Calculations on the reactant complex of the gas-phase ligand exchange SiH(N(CH3)2)3 + AlCl3 → SiCl(N(CH3)2)3 + AlHCl2 (in the singlet electronic state) with ωB97X-D3(BJ) yield a Si-H distance (bond that the reaction breaks) of 1.47 Å, a Si-H Mayer bond order (bond that the reaction breaks) of 1.00, a Al-Cl distance (bond that the reaction breaks) of 2.12 Å, a Al-Cl Mayer bond order (bond that the reaction breaks) of 1.09, a Si-Cl distance (bond that the reaction forms) of 3.58 Å and a Si-Cl Mayer bond order (bond that the reaction forms) of 0.04.
With r2SCAN on HSE06 geometries, we obtain for the Al-Be pair (AlSi–BeSi) in 4H-silicon carbide (4H polytype, charge -1, spin 1, on the hexagonal site of Si and the hexagonal site of Si, about C1 symmetry, nucleus: C with 3 Si at 1.86 to 1.87 Å, with the most spin) (remark: the ground state is unsure) a net spin on the atom (in its Voronoi cell) of 0.478 electrons.
With ωB97M-V/SMD//B3LYP-D4 with 12 explicit outer waters, we obtain for aqueous [Fe(NH2OH)2(H2O)4]²⁺ (octahedral, quintet, ligand bound by 1 O on N and 1 amine N, protonated at O on N and amine N; ligand, in any protonation state: hydroxylamine) a total intrinsic atomic orbital charge on the outer waters of 0.28 e.
With LAK on r2SCAN geometries, we obtain for an In atom (with a share of the trapped electrons; neighbours O at 2.15, 2.17 and 2.31 Å; nearest metal In at 2.99 Å; 1.66 Å from the defect) at an O vacancy with one H 2.5 Å away (charge -1; as H on metal; the missing O was bonded to 3 In; the metals nearest to the vacant site are In at 1.7 Å, In at 2.0 Å, In at 2.5 Å, In at 3.3 Å and In at 4.0 Å) in In2O3 with an amorphous structure (remark: such values missed their lab check, which had only other elements; a learned potential made the glass; it may ionize in a larger cell; metals trap two of the electrons, and in HSE06 such forms are almost never as stable as charge +1) a quadrupole coupling C_Q of ¹¹⁵In of -306 MHz and a field-gradient asymmetry η of 0.68.